{"compound": "amorphous In-Ga-Zn-O (In:Ga:Zn = 5:1:6)", "system": "Zn atom (bonded to 4 O; 3.83 Å from the defect) at interstitial H (charge +1; as a hydroxyl; nearest metals Zn at 2.4 Å, Ga at 2.6 Å, Zn at 2.6 Å, Zn at 2.7 Å and In at 2.8 Å)", "method": "r2SCAN meta-GGA", "remark": "not checked against measurements; a learned potential made the glass; without the cell's charged background, about 0.2 eV higher per unit of positive charge; with the core hole its sign may differ", "initial-state Zn 1s binding energy relative to the average for zinc in the defect-free film [eV]": -0.25, "initial-state chemical shift of the Zn 1s XPS binding energy from the same atom's defect-free value [eV]": -0.01}
{"compound": "beta-Ga2O3", "space_group": "C2/m, #12", "system": "substitutional Cd impurity at the Ga site (Cd_Ga), charge +1, spin 1, on the Ga site with 6 O at a mean 2.00 Å, about Cs symmetry, nucleus: O with 2 Ga at 1.83 Å and 1 Cd at 2.06 Å, 3.14 Å from the atom with the most spin", "method": "HSE06 hybrid DFT", "isotropic ¹⁷O HFCC [MHz]": -22.6, "anisotropic part b of the ¹⁷O hyperfine interaction (A∥ = a_iso + 2b) [MHz]": -13.1, "¹⁷O CQ [MHz]": 7.99, "ηQ": 0.37, "spin density integrated over the atom's Voronoi cell [electrons]": 0.154, "site-projected net spin of s character (PAW sphere) [electrons]": 0.007}
{"compound": "single Co adatom on the Cu(111) surface alloy with 25 at.% Ag in the outermost layer", "method": "RPBE", "remark": "not checked against measurements; the added element's arrangement is assumed", "adatom migration barrier for hopping in the most favorable direction [eV]": 0.433}
{"compound": "an O vacancy near the interface of amorphous ZrO2 on amorphous Al2O3", "system": "0.9 Å into the amorphous Al2O3 from interface 1", "method": "r2SCAN meta-GGA", "remark": "one site in one model; shallow levels aren't counted; includes a wider rearrangement of the stack; a lower structure may be missing", "energetically favored charge state with the Fermi level at the top of the valence band of amorphous ZrO2 [e]": 2, "most stable charge state when EF lies at the CBM of a-ZrO2 [e]": 0.00}
{"compound": "(011) twin boundary in monoclinic HfO2 with La substituted on a Hf site", "system": "defect charge -1, 1 atom per 1.13 nm² of GB plane", "method": "r2SCAN meta-GGA", "remark": "not checked against measurements; no finite-size charge correction; the two grains differ in potential", "min E_seg vs. substitutional solute in bulk HfO2 (E_seg < 0: segregation favored) [eV]": -1.45}
{"compound": "4H-SiC", "system": "O-Ti pair (O_C–Ti_Si), 4H polytype, charge +1, spin 1/2, on the hexagonal site of C and the quasi-cubic site of Si, about Cs symmetry, nucleus: O with 3 Si at 1.90 to 1.92 Å and 1 Ti at 2.13 Å, part of the defect, 2.13 Å from the atom with the most spin", "method": "DD-PBE0 on HSE06 geometries", "isotropic ¹⁷O HFCC [MHz]": -3.40, "anisotropic part b of the ¹⁷O hyperfine interaction (A∥ = a_iso + 2b) [MHz]": -2.83, "¹⁷O CQ [MHz]": 4.09, "spin density integrated over the atom's Voronoi cell [electrons]": 0.037}
{"compound": "a-Ga-Zn-O (cation ratio Ga:Zn = 2:1)", "system": "O atom (bonded to 3 Ga; 2.94 Å from the defect) at an O vacancy holding one H (charge +1; as H on metal; the missing O was bonded to 3 Ga; nearest metals Ga at 1.6 Å, Ga at 2.2 Å, Ga at 2.7 Å, Zn at 3.2 Å and Ga at 3.5 Å)", "method": "r2SCAN meta-GGA", "remark": "not checked against measurements; a learned potential made the glass; without the cell's charged background, about 0.2 eV higher per unit of positive charge; with the core hole its sign may differ", "initial-state O 1s binding energy relative to the average for oxygen in the defect-free film [eV]": 0.30, "initial-state chemical shift of the O 1s XPS binding energy from the same atom's defect-free value [eV]": -0.07}
{"compound": "clean W(110)", "system": "surface W atom (bonded to 10 W, and to Al of the adsorbate; level with the adsorbate-free surface's top heavy atom; one of 4 alike) beside the adsorbed product of the step AlMe2* → AlMe* + Me* (earlier: AlMe3 monomer dissociates at its bond to Me), surface coverage 0.88 nm⁻²", "method": "r2SCAN on r2SCAN+rVV10 geometries", "remark": "the product may have lower forms", "Bader effective charge of tungsten in the ground state [e]": -0.40, "q_Bader(W) with the core hole (hole charge included) [e]": -1.02, "initial-state W 4f7/2 CLS range over like atoms (max − min) [eV]": 0.32}
{"compound": "clean Mo(110)", "system": "C atom (in C4H12N2Ti; bonded to 3 H and N; C-N 1.44 Å) of the adsorbed product of the step Ti(NMe2)3* → Ti(NMe2)2* + NMe2* (earlier: Ti(NMe2)4 dissociates at its bond to NMe2), surface coverage 0.89 nm⁻²", "method": "r2SCAN ΔSCF on r2SCAN+rVV10 geometries", "remark": "not checked against measurements; the product may have lower forms", "initial-state part of the C 1s shift (relative to C bonded to 3 H and N in gaseous Ti(NMe2)4, a mean over 8 such atoms, after adding the adsorbate-free surface's work function) [eV]": 1.40}
{"compound": "organosilicate glass (SiCOH) with CH3/Si = 1 (Si22C22O33H66 model)", "system": "reaction Si-CH3 + CH3OH → Si-OCH3 + CH4 of one molecule with one Si-CH3 bond, 3-bond average, typical sites", "method": "PBE0-D3(BJ) on r2SCAN+rVV10 geometries", "remark": "the same calculation in r2SCAN+rVV10 missed its lab check on reaction energies; the glass is a bond-switching model", "ΔE_rxn (vs. free molecule + empty glass, by-product removed to the gas phase, negative = favourable) [eV]": -1.15}
{"compound": "rutile (TiO2)", "system": "substitutional Au impurity at the Ti site (Au_Ti), charge state -3", "method": "r2SCAN meta-GGA", "remark": "such values missed their lab check", "initial-state EB(defective) − EB(pristine) for O 1s, averaged over 2 atoms 2.1 Å from the defect center [eV]": 0.38, "initial-state EB(defective) − EB(pristine) for O 1s, averaged over 4 atoms 2.3 Å from the defect center [eV]": -0.07, "initial-state EB(defective) − EB(pristine) for O 1s, averaged over 4 atoms 3.5 Å from the defect center [eV]": 0.02}
{"compound": "a-Ga-Zn-O (cation ratio Ga:Zn = 1:5)", "system": "Zn atom (bonded to 4 O; 2.45 Å from the defect) at interstitial H (charge +1; as a hydroxyl; nearest metals Zn at 2.4 Å, Zn at 2.4 Å, Zn at 2.5 Å, Zn at 2.5 Å and Zn at 2.7 Å)", "method": "r2SCAN meta-GGA", "remark": "not checked against measurements; a learned potential made the glass; without the cell's charged background, about 0.2 eV higher per unit of positive charge; with the core hole its sign may differ", "initial-state Zn 1s binding energy relative to the average for zinc in the defect-free film [eV]": -0.18, "initial-state chemical shift of the Zn 1s XPS binding energy from the same atom's defect-free value [eV]": 0.17}
{"compound": "diffusion of the interstitial N along the coincidence interface of Al-terminated θ-CuAl2(001) with Ta-terminated WC-type TaN(0001)", "system": "coincidence-site match of 3:15 surface cells, θ = 15°, TaN strain 0.1%, -3.7%", "method": "DFT (PBEsol)", "remark": "the same calculation in r2SCAN missed its lab check; an idealized interface; some host atoms leave their sites in the lowest form", "defect segregation energy with respect to bulk CuAl2 (negative = bound) [eV]": -0.46}
{"compound": "the reaction SiH2Cl2* → SiHCl2* + H* on Si-terminated NbSi2(10-12) precovered with 16.3 F per nm²", "system": "1.53 nm² cell", "method": "r2SCAN+rVV10//rev-vdW-DF2", "remark": "the same calculation in rev-vdW-DF2 missed its lab check on clean surfaces' barriers; the surface itself rearranges; the layer rearranges into a higher form than its reference, and a lower one may exist; an adsorbed state may be short-lived; the layer has a lower arrangement that the search missed; counts from the reactant's rearranged layer; may include a further rebuilding of the surface; no saddle, and the path may rise further", "E_max(proposed path) − E(separately adsorbed products) [eV]": 0.19}
{"compound": "hydroxylated α-Al2O3(1-102) surface with 4.1 terminal and 4.1 bridging OH groups per nm²", "system": "band of the bend of OH bonded to three Al (the higher in wavenumber of 2 such; 4 modes per cell) at the reacting site before the step O-H* + HfCl4 → O-HfCl3* + HCl, in-plane cell area of 1.2 nm²", "method": "DFT (PBEsol)", "remark": "not checked against measurements; rough, from few k-points", "total in-plane IR intensity per cell (both components added) [km/mol]": 1900}
{"compound": "(101) surface of α-cristobalite SiO2 with 4.9 Q³ silanols per nm²", "system": "reaction O-AlEt2* + OH → O-AlEt(CH2CH2)* + H2O (hydrogen abstraction by a radical; following O-H* + AlEt3 → O-AlEt2* + C2H6; the grafted Al is bonded to one O and one OH of the surface), in-plane supercell area of 1.63 nm²", "method": "r2SCAN+rVV10", "remark": "not checked against measurements; no saddle was found", "forward barrier relative to the initial state of the path [eV]": 0.00, "effective barrier with desorption included (largest climb from any state to a later one along the reaction path) [eV]": 0.48}